Calculated properties

crystal; case; functional; remark; result
bare W(110); "reaction C7H5O* + H2O → benzaldehyde + OH* at a full inhibitor layer of benzaldehyde (bound by benzaldehyde → C7H5O* + ½ H2; 2.0 per nm²), 1.48 nm² cell"; rev-vdW-DF2//r2SCAN+rVV10; r2SCAN+rVV10 missed its lab check on layers' densities and losses; "TS energy relative to separated reactants 0.04 eV; final-state energy with products adsorbed, relative to reactants at infinite separation -1.25 eV; overall reaction energy, separated reactants to separated products 3.07 eV; reaction energy between isolated reactants and isolated products, surface annealed 2.75 eV; desorption energy of the gaseous by-product 4.32 eV"
bromellite (BeO); C_O center; hybrid DFT (HSE06); this charge state isn't settled; "d_min(C–O), q = +6 1.40 Å; displacement of C from the lattice site in charge state +6 1.61 Å; d_min(C–O), q = +4 1.29 Å; displacement of C from the lattice site in charge state +4 1.56 Å; d_min(C–O), q = +3 1.24 Å; displacement of C from the lattice site in charge state +3 0.77 Å"
the reaction Al(CH3CH(CH3)O)(N(CH3)2)2* → Al(N(CH3)2)2* + CH3CH(CH3)O* on Al-terminated Al3Ti(110); -; rev-vdW-DF2; -; "stretched Al-O bond length in the TS geometry (bond breaking) 2.85 Å; abs(ν_imag) at the TS, rigid slab 159 cm-1; change in forward activation energy on including zero-point energy -0.04 eV"
the gas-phase dissociation TaCl3(OtBu) → TaCl2(OtBu) + Cl; -; r2SCAN-D4//ωB97X-D3(BJ); not checked against measurements; bond dissociation energy (BDE) at 0 K 4.43 eV
SnO2:W (P42/mnm, 2.08% of Sn sites, [W] = 5.7×10²⁰ cm⁻³); non-SOC calculation, ordered array of neutral impurities, host at its undoped r2SCAN lattice constants; LAK on r2SCAN geometries; not checked against measurements; "calculated mean energy of the majority-spin W d level in the gap (above the valence band edge) 1.42 eV; calculated bottom of the majority-spin W d level in the gap (above the valence band edge) 1.41 eV; calculated top of the majority-spin W d level in the gap (above the valence band edge) 1.42 eV; filling of the majority-spin W d level in the gap 100 %; share on W of the majority-spin W d level in the gap 70 %"
reaction RuCp2* → Ru(cyclo[CCHCHCHCH])(Cp)* + H* on Al-terminated RuAl(100) precovered with 22.3 Ru per nm²; supercell area of 1.61 nm²; r2SCAN+rVV10//rev-vdW-DF2; "the same calculation in rev-vdW-DF2 missed its lab check on clean surfaces' barriers; the barrier may be far too high, as the path may not begin at the reactant's lowest pose; the program warned about an electronic state; the search may have missed a lower arrangement of the layer; it binds differently on the clean surface"; transition-state destabilisation relative to the clean surface, both energies referenced to the gas (positive = less stable) -4.85 eV
gas-phase dissociative ionization e⁻ + GeMe2Br → GeMeBr⁺ + CH3 + 2 e⁻; -; r2SCAN-D4//ωB97X-D3(BJ); not checked against measurements; minimum energy thermochemically required for the reaction at 0 K 10.20 eV
glassy InGaZnO4; "O atom (bonded to 2 In and 1 Ga; 3.07 Å from the defect) at an O vacancy (charge +2; the missing O was bonded to 2 In, 1 Ga and 1 Zn; nearest metals Zn at 2.5 Å, In at 2.5 Å, Ga at 2.7 Å, In at 2.8 Å and Zn at 3.1 Å)"; LAK on r2SCAN geometries; "such values missed their lab check; a learned potential made the glass"; C_Q (e²qQ/h) of ¹⁷O 5.74 MHz
one added water molecule (whole or as two hydroxyls) in amorphous In-Ga oxide (In:Ga = 1:2); Fermi level at the conduction band minimum, against water vapour; HSE06 (relaxed in HSE06); "a learned potential made the glass; not checked against measurements, and a related check on crystals missed; without dispersion"; "standard deviation over sites beside voids of the formation energy (charge 0, as two hydroxyls) 0.47 eV; standard deviation over sites beside voids of the formation energy (charge 0, as a whole molecule) 0.33 eV"
the reaction CHCHC(CHC)CHC* + O* → CCHC(CHC)CHC* + OH* on Ni(111); -; RPBE//rev-vdW-DF2; not checked against measurements; reaction energy E_rxn, non-interacting separate adsorbates 0.24 eV
interstitial H defect in the near-interface region of an Al2O3/4H-SiC(0001) stack; 2.5 Å into the 4H-SiC from interface 1, the Si face, (0001), of 4H-SiC against Al2O3, bonded to 1 C + 1 Si at charge +1, bonded to 3 Si at charge -1; hybrid DFT (HSE06); "one site in one model; shallow levels aren't counted; its depth differs with its charge"; "stable charge state in the p-type limit (E_F at the top of the 4H-SiC valence band) 1 e; stable charge q for a Fermi energy at the 4H-SiC conduction-band edge -1 e"
yttrium-doped wurtzite Al0.75Sc0.25N (8.33% of cation sites); (0001) film with ε_xx = ε_yy = +3% in the film plane, one Al32Sc12Y4N48 SQS supercell, all dipoles reversed together via the layered hexagonal structure; DFT (r2SCAN); not checked against measurements; "polarisation switching barrier 120.6 meV per formula unit; energy of the switched state relative to the initial state, with the dopant sites unchanged 12.6 meV per formula unit"